First-principles data

Within r²SCAN+rVV10 with HSE06 band edges, the vanadium (110)–β-gallia-type alumina (100) interface is found to have a φBn of 2.01 eV.
Within r²SCAN+rVV10 with HSE06 band edges, the rhenium (0001)–Al-terminated lithium aluminate (101) interface is found to have a φBn of 3.21 eV.
Fm-3m Au(111) on F-43m GaSb(111)B, fit 2 was studied in r²SCAN+rVV10 with HSE06 band edges (remark: this method failed a lab check: a barrier's change between two metals on one substrate), where its φBn equals 0.613 eV and its φBp equals 0.00168 eV. Experiment gives Au on GaSb a Schottky barrier for electrons of 0.61 eV (300 K, n-type; average where reported values spread) and a Schottky barrier for holes of 0.07 eV (Fermi level above valence maximum at interface, from Schottky barrier data).
Within r²SCAN+rVV10 with HSE06 band edges, monolayer antimonene on ZrSiSe (remark: this method failed a lab check: a barrier's change between two contacts, against spectra) is found to have a φBn of 1.43 eV and a φBp of 0.0373 eV.
TiN(001) on BeAl2O4(100) (olivine structure) was studied in r²SCAN+rVV10 with HSE06 band edges, where its φBn equals 4.52 eV.
Within r²SCAN with HSE06 band edges, zinc/Ga2AsSb (110) (remark: this method failed a lab check: a barrier's change between two contacts on one III–V crystal; this method failed a lab check: a barrier's change between two nitrides or other such compounds on Si or Ge) is found to have a φBn of 0.128 eV and a φBp of 0.283 eV.
Within r²SCAN+rVV10 with HSE06 band edges, Pmmn Cu3Ge(100) on P42/mnm ZnSb2O6(101) (remark: this method failed a lab check: a barrier's change between two metals on one substrate) is found to have a φBn of -0.216 eV and a φBp of 3.03 eV.
ML antimony telluride supported on nickel disilicide (110) was studied in r²SCAN+rVV10 with HSE06 band edges (remark: this method failed a lab check: a barrier's change between two contacts, against spectra), where its φBn equals -0.107 eV and its φBp equals 0.841 eV.
Within r²SCAN with hybrid band edges, a film of amorphous ZrO1.22N0.52 on gallium nitride (remark: a learned potential made the glass; this method failed a lab check: barrier for electrons) is found to have a conduction-edge offset (ZrO1.22N0.52 relative to GaN) of 0.806 eV.
Within r²SCAN+rVV10 with HSE06 band edges, the beryllium (0001)–magnesium oxide (110) interface is found to have a φBn of 2.76 eV.
Within r²SCAN+rVV10 with HSE06 band edges, monoclinic gallium oxide (100) contacted by ruthenium dioxide (100) (remark: this method failed a lab check: a barrier's change between two metals on one substrate) is found to have a φBn of 1.54 eV and a φBp of 2.63 eV.
Within r²SCAN+rVV10 with HSE06 band edges, zinc antimonate (100) contacted by iridium oxide (100) (remark: this method failed a lab check: a barrier's change between two metals on one substrate) is found to have a φBn of -0.000593 eV and a φBp of 2.81 eV.